clean Ru(0001), reaction HfCp(NMe2)3 → C11H22HfN3* + H* (by C-H scission; HfCp(NMe2)3 = (cyclopentadienyl)tris(dimethylamido)hafnium) at a full inhibitor layer of benzaldehyde (bound by benzaldehyde → C7H5O* + ½ H2; 2.5 per nm²), 1.57 nm² surface unit cell, gas-phase pressure of 10 Pa / transition-state theory on r2SCAN+rVV10 (remark: not checked against measurements; a product has no bond to the surface, and might desorb; assumes that the H is carried off; with estimated vibrations) / base-10 logarithm of the per-site net rate in s⁻¹ at 150 °C, assuming no competing reactions: -8.7 / base-10 logarithm of the per-site net rate in s⁻¹ at 250 °C, assuming no competing reactions: -8.4 / base-10 logarithm of the per-site net rate in s⁻¹ at 350 °C, assuming no competing reactions: -8.1
amorphous SiO2 with 4.1 OH/nm², reaction MoF6 → MoF5* + F* at a full inhibitor layer of trimethoxy(propyl)silane (bound by Si(nPr)(OMe)3 + H* → SiC5H13O2* + CH4O; 2.8 per nm²), 1.45 nm² surface unit cell, gas-phase pressure of 10 Pa / transition-state theory on HSE06-D3(BJ)//r2SCAN+rVV10 (remark: not checked against measurements; an inhibitor lifts off the surface, over an unknown barrier; an unconfirmed saddle; includes a rearrangement of the surface; one patch of a glass that a learned potential made; the product can fall back, so it assumes a further step that takes 1 s; the slab has a lower form; with estimated vibrations) / base-10 logarithm of the per-site net rate in s⁻¹ at 250 °C, assuming no competing reactions: -13.6 / base-10 logarithm of the per-site net rate in s⁻¹ at 400 °C, assuming no competing reactions: -13.2 / base-10 logarithm of the per-site net rate in s⁻¹ at 550 °C, assuming no competing reactions: -13.0
a-Si3N4 surface bearing 4.3 NH2 groups and 4.3 NH groups per nm², reaction [C5H7O2]* + Hf(NO3)4 → NO3* + [C5H7O2]Hf(NO3)3 at a full inhibitor layer of acetylacetone (enol) (bound by Hacac + NH2* → C5H7O2* + NH3; 3.4 per nm²), less one molecule per cell,, 1.16 nm² surface unit cell, gas-phase pressure of 10 Pa / transition-state theory on ωB97M-V//r2SCAN+rVV10 (remark: not checked against measurements; from a constrained structure, not a true saddle; its edge-sharing tetrahedra may be unusually reactive; one patch of a glass that a learned potential made; the separated products may be too high; the slab has a lower form; with estimated vibrations) / base-10 logarithm of the per-site net rate in s⁻¹ at 150 °C, assuming no competing reactions: -18.7 / base-10 logarithm of the per-site net rate in s⁻¹ at 250 °C, assuming no competing reactions: -13.8 / base-10 logarithm of the per-site net rate in s⁻¹ at 350 °C, assuming no competing reactions: -12.1
clean W(110), reaction APTES → C9H22NO3Si* + H* (by C-H scission; APTES = (3-aminopropyl)triethoxysilane), 1.13 nm² surface unit cell, gas-phase pressure of 10 Pa / transition-state theory on optB88-vdW//r2SCAN+rVV10 (remark: r2SCAN+rVV10 missed its lab check on sticking probabilities; with estimated vibrations) / base-10 logarithm of the per-site net rate in s⁻¹ at 150 °C, assuming no competing reactions: 4.2 / base-10 logarithm of the per-site net rate in s⁻¹ at 250 °C, assuming no competing reactions: 4.2 / base-10 logarithm of the per-site net rate in s⁻¹ at 350 °C, assuming no competing reactions: 4.2 / base-10 logarithm of the per-site net rate in s⁻¹ at 450 °C, assuming no competing reactions: 4.1
amorphous Al2O3 with 7.2 OH/nm², reaction Mo(cht)(CO)3 → Mo(cht)(CO)2* + CO (Mo(cht)(CO)3 = tricarbonyl(cycloheptatriene)molybdenum) at a full inhibitor layer of bis(dimethylamino)dimethylsilane (bound by SiMe2(NMe2)2 + H* → SiC4H12N* + C2H7N; 1.8 per nm²), 1.11 nm² surface unit cell, gas-phase pressure of 10 Pa / transition-state theory on optB88-vdW//r2SCAN+rVV10 (remark: not checked against measurements; from a constrained structure, not a true saddle; one patch of a glass that a learned potential made; the constraint may raise the top; the slab has a lower form; with estimated vibrations) / base-10 logarithm of the per-site net rate in s⁻¹ at 150 °C, assuming no competing reactions: -22.1 / base-10 logarithm of the per-site net rate in s⁻¹ at 250 °C, assuming no competing reactions: -18.3 / base-10 logarithm of the per-site net rate in s⁻¹ at 350 °C, assuming no competing reactions: -15.7
amorphous HfO2 with 6.7 OH/nm², reaction O-H* + Hf(OtBu)4 → O-Hf(OtBu)3* + tBuOH (Hf(OtBu)4 = tetrakis(tert-butoxo)hafnium) at a full inhibitor layer of (dimethylamino)trimethylsilane (bound by SiMe3(NMe2) + H* → SiC3H9* + C2H7N; 2.5 per nm²), less one molecule per cell,, 1.19 nm² surface unit cell, gas-phase pressure of 10 Pa / transition-state theory on optB88-vdW//r2SCAN+rVV10 (remark: not checked against measurements; crowded by its periodic images; one patch of a glass that a learned potential made; with estimated vibrations) / base-10 logarithm of the per-site net rate in s⁻¹ at 150 °C, assuming no competing reactions: -7.5 / base-10 logarithm of the per-site net rate in s⁻¹ at 250 °C, assuming no competing reactions: -5.8 / base-10 logarithm of the per-site net rate in s⁻¹ at 350 °C, assuming no competing reactions: -6.0
clean TiN(100), reaction MoO2Cl2 → MoO2Cl* + Cl* at a full inhibitor layer of pyridine (bound by pyridine → C5H4N* + ½ H2; 4.5 per nm²), 1.78 nm² surface unit cell, gas-phase pressure of 10 Pa / transition-state theory on optB88-vdW//r2SCAN+rVV10 (remark: not checked against measurements; from a constrained structure, not a true saddle; the adsorbed precursor is ionized, so this holds only at about one per cell; the product can fall back, so it assumes a further step that takes 1 s; the top may be a constrained point on the way into the layer; with estimated vibrations) / base-10 logarithm of the per-site net rate in s⁻¹ at 250 °C, assuming no competing reactions: -0.4 / base-10 logarithm of the per-site net rate in s⁻¹ at 400 °C, assuming no competing reactions: -3.5 / base-10 logarithm of the per-site net rate in s⁻¹ at 550 °C, assuming no competing reactions: -5.4